First-principles data

## PdInSn (No. 156)
GGA-PBE results
V/N: 22 Å3/atom

## Tl2O (No. 166), free-standing 2D crystal, 1 layer
r2SCAN+rVV10 results
electron affinity (EA): 3.9 eV

## (100) Li2CrF6 surface (No. 136), 6.9 Å film
GGA-PBEsol results
maximum local spin moment: 1.621 Bohr magnetons

## Ni7Ag (No. 225)
EAM (force field) results
bulk modulus B0: 144 GPa

## AgCuAs2S2 (Pmn21), (100) surface, 7.8 Å film
GGA-PBE results
electron affinity (EA): 5.0 eV

## RbO3Cl (R3m)
GGA-PBE results
unit cell dimension a: 6.062 angstrom
c: 9.345 angstrom
mass per unit volume: 2.830 g cm⁻³
average nearest-neighbour interatomic distance: 1.827 angstrom
shortest nearest-neighbor distance: 1.519 angstrom
observed: a = 6.089, c = 8.174 Å, density 3.19 g/cm³ (given as specific gravity)

## GaInO3 (No. 148)
GGA-PBE results
unit cell dimension a: 5.296 angstrom
c: 14.29 angstrom
mass per unit volume: 6.673 g cm⁻³
average nearest-neighbour interatomic distance: 2.009 angstrom
mean nearest-neighbour (NN) distance of indium for a coordination number of 6: 2.219 angstrom

## ordered Hf0.5Zr0.5S2 (No. 164), V_{S}[0] (site 3 of 4), 36-atom cell
PBE+D3(BJ) results
remark: doubtful: the moment doesn't fit the electron count, so bands are partly filled on this k-mesh
total spin magnetic moment of the cell: 0.875 Bohr magnetons
maximum local spin moment: 0.136 Bohr magnetons

## (100) tetragonal YC2 surface (No. 139), 7.2 Å film
LDA results
average DOS within approximately ±0.2 eV of the Fermi level: 0.355 states/eV per atom

## alpha-quartz SiO2 (P3221), (0001) surface, 9.1 Å film
PBE+D4 results
theoretical E_gap: 4.0 eV
observed: bulk SiO2 (quartz, P3121): band gap 9.0 eV (approximate)

## Fe3Ni2Au3 (P2/m)
LDA results
V/N: 13 Å3/atom

## W3GeSi5 (No. 42), Zr_{W} (next to 1 Ge and 9 Si), 1 in 9
r2SCAN+SOC results
average DOS within approximately ±0.4 eV of the Fermi level: 0.194 states/eV per atom

## ordered Cd0.625Zn0.375S0.5Se0.5 (No. 8), Ga_{Cd} (site 1 of 5), 10% Ga
r²SCAN results
unit cell dimension a: 27.07 angstrom
length of lattice vector b: 4.107 angstrom
c: 7.136 angstrom
average nearest-neighbor distance at the 4-coordinate dopant site: 2.395 angstrom
change in cell volume per atom: -0.331 %

## wurtzite CuCl (P63mc), (11-20) surface, 5.7 Å film
CHGNet 0.3.0 (machine-learned potential) results
surface energy γ: -0.1 J/m²

## ordered Sr0.5Ca0.5S0.5Te0.5 (No. 160)
GGA-PBEsol results
theoretical lowest direct bandgap: 2.192 eV

## ordered Sr0.25Ca0.75Si2 (No. 21)
r²SCAN results
V/N: 21 Å3/atom

## (110) CoPt2Ni surface (No. 47), 6.5 Å film
EAM (force field) results
surface energy γ: 2.4 J/m²

## Si3C2Ge (C2221), (110) surface, 9.1 Å film
GGA-PBE results
electron affinity (EA): 4.2 eV

## ilmenite-type ZnGeO3 (R-3), Ga substituting for Ge, 12.5% Ga
PBE+D3(BJ) results
theoretical largest Eg near the Fermi energy: 1.991 eV
theoretical HOMO-LUMO energy gap ΔEHL: 0.000 eV

## (111) CaCd3 surface (No. 221), 13.2 Å film
r²SCAN results
vacuum work function: 3.4 eV

## Al2PAs (R3m), Ge substituting for Al (next to 1 As and 3 P), 1 in 14
r²SCAN results
unit cell dimension a: 3.955 angstrom
c: 19.31 angstrom
average nearest-neighbor distance at the 4-coordinate dopant site: 2.494 angstrom
change in cell volume per atom: 0.733 %

## Ti5MoIr6 (No. 6), V_{Ir}[0] (site 4 of 6), 24-atom cell
GGA-PBEsol results
average DOS within approximately ±0.4 eV of the Fermi level: 0.733 states/eV per atom

## VO2(R), (100) surface, 6.9 Å film
GGA-PBE results
average nearest-neighbour interatomic distance: 1.842 angstrom
film thickness (nucleus to nucleus): 6.543 angstrom
shortest nearest-neighbor distance: 1.788 angstrom

## ScZnInO4 (No. 160), V_{Zn}[0], 28-atom cell, from the pure elements
MACE-MPA-0 (machine-learned potential) results
formation enthalpy: 4.7 eV